Calculated properties

HSE06@PBE run on SnZn2GeO6 (R3) finished: calculated lowest direct band-gap energy E_dir = 3.278 eV
GGA-PBE run on Ti2ZrSr3O9 (P-3m1) finished: electron effective mass m* = 0.60 m0